Relaxed structures from a DFT study of (2,4-dimethylpentadienyl)(ethylcyclopentadienyl)ruthenium adsorbed on bare θ-TaN(0001), ending in Ta

They can include metastable forms and reference structures, such as a clean host or a free molecule. Learned potentials proposed many of the starting structures, and made any amorphous part.

A slab (C14H20N36RuTa48), relaxed in r2SCAN+rVV10 with the first 36 atoms held:
119
Lattice="10.1499 0 0 -5.0749 8.79 0 0 0 33" pbc="T T F"
Ta 0 0 5
Ta 5.075 0 5
Ta 2.537 1.465 5
Ta 7.612 1.465 5
Ta 0 2.93 5
Ta 5.075 2.93 5
Ta -2.537 4.395 5
Ta 2.537 4.395 5
Ta 0 5.86 5
Ta 5.075 5.86 5
Ta -2.537 7.325 5
Ta 2.537 7.325 5
N 3.383 0 6.44
N 8.458 0 6.44
N 0.846 1.465 6.44
N 5.921 1.465 6.44
N -1.692 2.93 6.44
N 3.383 2.93 6.44
N 0.846 4.395 6.44
N 5.921 4.395 6.44
N -1.692 5.86 6.44
N 3.383 5.86 6.44
N -4.229 7.325 6.44
N 0.846 7.325 6.44
Ta 0 0 7.88
Ta 5.075 0 7.88
Ta 2.537 1.465 7.88
Ta 7.612 1.465 7.88
Ta 0 2.93 7.88
Ta 5.075 2.93 7.88
Ta -2.537 4.395 7.88
Ta 2.537 4.395 7.88
Ta 0 5.86 7.88
Ta 5.075 5.86 7.88
Ta -2.537 7.325 7.88
Ta 2.537 7.325 7.88
N 3.383 0.002 9.322
N 8.459 0.004 9.323
N 0.848 1.464 9.324
N 5.923 1.466 9.328
N 3.385 2.924 9.322
N 8.456 2.926 9.323
N 0.841 4.392 9.316
N 5.919 4.394 9.324
N -1.694 5.86 9.32
N 3.384 5.86 9.315
N -4.229 7.325 9.321
N 0.844 7.324 9.318
Ta 2.531 4.392 10.749
Ta 0.003 0.002 10.77
Ta 5.078 0.001 10.768
Ta 2.543 1.466 10.774
Ta 7.611 1.465 10.783
Ta -0.004 2.924 10.767
Ta 5.08 2.928 10.781
Ta 7.608 4.391 10.768
Ta -0.006 5.858 10.76
Ta 5.075 5.863 10.766
Ta -2.535 7.328 10.767
Ta 2.54 7.324 10.754
N 8.462 0.012 12.186
N 0.857 1.463 12.202
N 5.923 1.466 12.222
N 3.386 2.938 12.18
N 8.447 2.917 12.217
N 0.821 4.392 12.162
N 5.92 4.411 12.183
N -1.697 5.849 12.182
N 3.379 5.86 12.159
N 0.856 7.31 12.16
N 5.917 7.318 12.188
N -1.677 8.783 12.193
Ta 0.015 0.002 13.643
Ta 0.003 2.934 13.644
Ta 2.525 4.439 13.587
Ta 7.604 4.408 13.636
Ta -2.557 7.272 13.631
Ta 2.539 7.381 13.636
Ta 0.024 8.71 13.64
Ta 2.578 1.431 13.716
Ta 7.577 1.476 13.726
Ta 4.991 3.046 13.701
Ta -0.012 5.792 13.655
Ta 5.039 5.875 13.666
C 0.995 1.59 15.354
C 3.924 4.4 15.372
C 1.808 8.384 15.522
H 2.829 4.699 15.564
H 2.724 7.569 15.577
H 0.328 0.736 15.693
Ru 5.158 1.435 15.724
H 0.486 2.537 15.716
H 4.464 5.332 15.727
H -0.751 6.564 15.691
H 8.19 1.491 15.783
C 7.248 0.948 16.042
C 2.359 1.328 16.002
H 0.913 5.963 15.976
H -3.279 8.005 16.137
C 4.211 3.321 16.383
C 0.123 6.619 16.399
C 0.701 7.998 16.445
C 3.345 2.199 16.7
C -2.776 8.779 16.737
H -1.782 8.426 16.987
C 6.643 1.165 17.332
H 5.885 4.345 17.291
C 5.76 0.085 17.557
C 4.925 3.916 17.591
H -0.687 5.003 17.555
H 1.716 0.084 17.665
C -0.349 6.028 17.718
H 3.432 1.926 17.754
H 6.895 1.958 18.018
H 4.319 4.728 18.013
H -1.186 6.59 18.139
H 5.097 3.182 18.377
H 0.07 8.748 18.437
H 0.459 6.015 18.455

A slab (C14H20N36RuTa48), relaxed in r2SCAN+rVV10 with the first 36 atoms held:
119
Lattice="10.1499 0 0 -5.0749 8.79 0 0 0 33" pbc="T T F"
Ta 0 0 5
Ta 5.075 0 5
Ta 2.537 1.465 5
Ta 7.612 1.465 5
Ta 0 2.93 5
Ta 5.075 2.93 5
Ta -2.537 4.395 5
Ta 2.537 4.395 5
Ta 0 5.86 5
Ta 5.075 5.86 5
Ta -2.537 7.325 5
Ta 2.537 7.325 5
N 3.383 0 6.44
N 8.458 0 6.44
N 0.846 1.465 6.44
N 5.921 1.465 6.44
N -1.692 2.93 6.44
N 3.383 2.93 6.44
N 0.846 4.395 6.44
N 5.921 4.395 6.44
N -1.692 5.86 6.44
N 3.383 5.86 6.44
N -4.229 7.325 6.44
N 0.846 7.325 6.44
Ta 0 0 7.88
Ta 5.075 0 7.88
Ta 2.537 1.465 7.88
Ta 7.612 1.465 7.88
Ta 0 2.93 7.88
Ta 5.075 2.93 7.88
Ta -2.537 4.395 7.88
Ta 2.537 4.395 7.88
Ta 0 5.86 7.88
Ta 5.075 5.86 7.88
Ta -2.537 7.325 7.88
Ta 2.537 7.325 7.88
N 3.383 0 9.325
N 8.458 0.003 9.323
N 0.848 1.463 9.323
N 5.923 1.466 9.328
N 3.385 2.924 9.32
N 8.455 2.926 9.322
N 0.841 4.391 9.315
N 5.919 4.395 9.324
N -1.696 5.861 9.321
N 3.384 5.86 9.316
N -4.228 7.325 9.323
N 0.845 7.324 9.318
Ta 2.531 4.391 10.748
Ta 0.002 0 10.77
Ta 5.079 0.001 10.772
Ta 2.544 1.465 10.773
Ta 7.611 1.466 10.781
Ta -0.005 2.923 10.763
Ta 5.08 2.929 10.779
Ta 7.606 4.393 10.768
Ta -0.006 5.859 10.756
Ta 5.075 5.864 10.769
Ta -2.536 7.328 10.774
Ta 2.54 7.323 10.755
N 8.461 0.01 12.186
N 0.858 1.462 12.198
N 5.925 1.471 12.22
N 3.385 2.937 12.174
N 8.448 2.92 12.214
N 0.821 4.388 12.154
N 5.919 4.411 12.181
N -1.701 5.852 12.184
N 3.379 5.856 12.164
N 0.857 7.307 12.158
N 5.917 7.321 12.198
N -1.672 8.784 12.204
Ta 0.011 0 13.638
Ta -0.002 2.936 13.64
Ta -2.54 4.415 13.637
Ta 2.519 4.429 13.587
Ta -0.012 5.793 13.631
Ta 2.538 7.375 13.642
Ta 2.569 1.444 13.708
Ta 7.581 1.483 13.719
Ta 4.994 3.047 13.69
Ta 5.036 5.868 13.67
Ta -2.546 7.276 13.664
Ta 0.043 8.7 13.655
C 0.976 1.555 15.341
C 3.901 4.363 15.381
C 1.83 8.38 15.546
H 2.809 4.678 15.571
H 2.76 7.572 15.577
H 0.297 0.701 15.662
Ru 5.183 1.419 15.716
H 8.226 1.493 15.735
H 0.485 2.498 15.729
H 4.453 5.284 15.745
H 0.533 6.056 15.714
C 2.348 1.255 15.948
H -2.224 7.87 15.872
C 7.284 0.956 16.023
C 4.178 3.269 16.382
C 0.731 8.029 16.487
C -2.712 8.631 16.532
C 0.238 6.621 16.631
C 3.337 2.116 16.669
H -0.841 6.539 16.751
H -3.707 8.255 16.774
C 6.697 1.223 17.311
H 5.803 4.322 17.345
H -2.089 8.585 17.429
C 5.795 0.169 17.566
C 4.852 3.856 17.617
H 2.047 5.948 17.623
H 3.402 1.845 17.725
H 0.688 4.82 17.749
C 0.964 5.878 17.755
H 6.944 2.051 17.955
H 4.212 4.636 18.048
H 5.034 3.109 18.39
H 5.185 0.074 18.454
H 0.714 6.298 18.731

A slab (C14H20N36RuTa48), relaxed in rev-vdW-DF2 with the first 36 atoms held:
119
Lattice="10.1844 0 0 -5.0922 8.8199 0 0 0 33.1122" pbc="T T F"
Ta 0 0 5.017
Ta 5.092 0 5.017
Ta 2.546 1.47 5.017
Ta 7.638 1.47 5.017
Ta 0 2.94 5.017
Ta 5.092 2.94 5.017
Ta -2.546 4.41 5.017
Ta 2.546 4.41 5.017
Ta 0 5.88 5.017
Ta 5.092 5.88 5.017
Ta -2.546 7.35 5.017
Ta 2.546 7.35 5.017
N 3.394 0 6.462
N 8.487 0 6.462
N 0.849 1.47 6.462
N 5.941 1.47 6.462
N -1.698 2.94 6.462
N 3.395 2.94 6.462
N 0.849 4.41 6.462
N 5.941 4.41 6.462
N -1.698 5.88 6.462
N 3.394 5.88 6.462
N -4.243 7.35 6.462
N 0.849 7.35 6.462
Ta 0 0 7.907
Ta 5.092 0 7.907
Ta 2.546 1.47 7.907
Ta 7.638 1.47 7.907
Ta 0 2.94 7.907
Ta 5.092 2.94 7.907
Ta -2.546 4.41 7.907
Ta 2.546 4.41 7.907
Ta 0 5.88 7.907
Ta 5.092 5.88 7.907
Ta -2.546 7.35 7.907
Ta 2.546 7.35 7.907
N 0.844 4.406 9.347
N 3.395 5.881 9.347
N 0.848 7.35 9.35
N 3.395 0.002 9.355
N 8.488 0.004 9.355
N 0.851 1.469 9.356
N 5.943 1.471 9.36
N 3.396 2.934 9.352
N 8.484 2.936 9.354
N 5.94 4.41 9.355
N -1.7 5.88 9.351
N -4.244 7.351 9.353
Ta 0.002 0.002 10.808
Ta 5.096 0.002 10.808
Ta 2.552 1.471 10.81
Ta 7.636 1.471 10.82
Ta -0.004 2.933 10.801
Ta 5.097 2.939 10.817
Ta 2.54 4.407 10.784
Ta 7.634 4.406 10.804
Ta -0.006 5.878 10.792
Ta 5.092 5.883 10.803
Ta 2.548 7.35 10.792
Ta -2.545 7.353 10.805
N 8.489 0.013 12.231
N 0.865 1.468 12.24
N 3.396 2.948 12.218
N 0.826 4.402 12.195
N 5.941 4.427 12.221
N -1.702 5.87 12.216
N 3.389 5.881 12.203
N 0.858 7.334 12.201
N 5.937 7.344 12.232
N -1.68 8.81 12.238
N 5.941 1.475 12.263
N 8.476 2.926 12.258
Ta 2.527 4.452 13.629
Ta 0.017 0.001 13.688
Ta 0.006 2.945 13.684
Ta 5.001 3.064 13.738
Ta -2.552 4.429 13.68
Ta -0.012 5.815 13.677
Ta 5.06 5.902 13.709
Ta -2.552 7.298 13.679
Ta 2.546 7.407 13.685
Ta 0.018 8.732 13.701
Ta 2.591 1.436 13.756
Ta 7.598 1.484 13.766
C 1.008 1.614 15.398
C 3.936 4.423 15.412
H 2.834 4.745 15.606
H 2.753 7.609 15.646
C 1.828 8.419 15.576
H 0.329 0.752 15.73
H 0.612 6.096 15.732
Ru 5.171 1.459 15.782
H 8.245 1.509 15.79
H 0.486 2.569 15.758
H 4.488 5.365 15.76
C 7.285 0.974 16.06
C 2.356 1.351 16.072
H -3.287 8.046 16.231
C 4.22 3.352 16.436
H -0.946 6.624 16.498
C 0.699 8.075 16.502
C 0.147 6.677 16.587
C 2.269 0.027 16.841
C 3.351 2.226 16.757
H -1.835 8.505 17.162
C 6.697 1.228 17.359
H 5.887 4.404 17.35
C 5.79 0.167 17.603
C 4.925 3.958 17.649
H 1.63 0.147 17.739
H 3.431 1.963 17.823
H 0.278 4.866 17.78
C 0.616 5.912 17.832
H 1.715 5.917 17.907
H 6.964 2.038 18.03
H 4.302 4.768 18.074
H 5.106 3.223 18.443
H 5.182 0.059 18.501
H 0.21 6.361 18.752

A slab (C14H20N36RuTa48), relaxed in vdW-DF2 with the first 36 atoms held:
119
Lattice="10.427 0 0 -5.2135 9.03 0 0 0 33.9009" pbc="T T F"
Ta 0 0 5.136
Ta 5.214 0 5.136
Ta 2.606 1.505 5.136
Ta 7.82 1.505 5.136
Ta 0 3.01 5.136
Ta 5.214 3.01 5.136
Ta -2.606 4.515 5.136
Ta 2.606 4.515 5.136
Ta 0 6.02 5.136
Ta 5.213 6.02 5.136
Ta -2.606 7.525 5.136
Ta 2.606 7.525 5.136
N 3.475 0 6.616
N 8.689 0 6.616
N 0.869 1.505 6.616
N 6.083 1.505 6.616
N -1.738 3.01 6.616
N 3.475 3.01 6.616
N 0.869 4.515 6.616
N 6.083 4.515 6.616
N -1.738 6.02 6.616
N 3.475 6.02 6.616
N -4.345 7.525 6.616
N 0.869 7.525 6.616
Ta 0 0 8.095
Ta 5.214 0 8.095
Ta 2.606 1.505 8.095
Ta 7.82 1.505 8.095
Ta 0 3.01 8.095
Ta 5.214 3.01 8.095
Ta -2.606 4.515 8.095
Ta 2.606 4.515 8.095
Ta 0 6.02 8.095
Ta 5.213 6.02 8.095
Ta -2.606 7.525 8.095
Ta 2.606 7.525 8.095
N 3.475 0.002 9.578
N 8.689 0.003 9.578
N 0.871 1.504 9.579
N 6.085 1.505 9.581
N 3.475 3.004 9.575
N 8.688 3.006 9.576
N 0.865 4.511 9.569
N 6.081 4.515 9.574
N -1.74 6.021 9.573
N 3.474 6.021 9.569
N -4.345 7.527 9.574
N 0.868 7.526 9.573
Ta 2.601 4.511 11.044
Ta 0 0.001 11.065
Ta 5.22 0.004 11.068
Ta 2.613 1.508 11.075
Ta 7.819 1.504 11.08
Ta -0.003 3.002 11.061
Ta 5.216 3.01 11.072
Ta 7.816 4.513 11.057
Ta -0.003 6.021 11.052
Ta 5.211 6.022 11.055
Ta -2.606 7.531 11.061
Ta 2.606 7.525 11.057
N 3.494 0.001 12.53
N 0.882 1.504 12.534
N 6.094 1.514 12.539
N 3.48 3.017 12.508
N 8.68 2.999 12.538
N 0.851 4.502 12.481
N 6.087 4.536 12.484
N -1.744 6.01 12.498
N 3.462 6.021 12.49
N 0.884 7.511 12.492
N 6.071 7.517 12.505
N 3.474 9.028 12.52
Ta 0 3.01 14.017
Ta -2.612 4.531 14.005
Ta 2.587 4.565 13.971
Ta -0.02 5.918 14.001
Ta 5.194 6.082 14.014
Ta -2.615 7.458 14.006
Ta 2.6 7.565 14.049
Ta 0.005 8.941 14.032
Ta 5.197 9.018 14.011
Ta 2.63 1.453 14.123
Ta 7.736 1.548 14.103
Ta 5.132 3.17 14.066
C 1.027 1.651 15.852
C 3.883 4.454 15.945
Ru 5.378 1.548 16.022
H 2.802 4.802 16.031
H 2.862 7.713 16.136
H 0.334 0.831 16.166
H 0.548 2.605 16.192
C 1.893 8.334 16.192
H 8.339 1.217 16.28
H 4.437 5.36 16.267
C 7.364 0.758 16.52
C 2.389 1.354 16.481
H -0.104 6.232 16.521
H -3.383 8.248 16.612
C 4.087 3.409 17.01
C 3.341 2.229 17.22
C -2.855 9.01 17.196
C 1.015 7.87 17.319
H 1.335 5.765 17.4
C 0.491 6.467 17.429
H -1.851 8.641 17.395
C 6.722 1.081 17.782
H 5.816 4.386 17.906
H 1.828 0.068 18.157
H 3.541 1.819 18.21
C 4.86 3.955 18.217
C 0.849 8.899 18.227
H 6.992 1.91 18.421
H -0.716 5.113 18.62
H 4.279 4.76 18.686
C -0.388 6.155 18.654
H -1.28 6.785 18.676
H 5.047 3.191 18.972
H 0.28 8.828 19.145
H 0.162 6.306 19.586
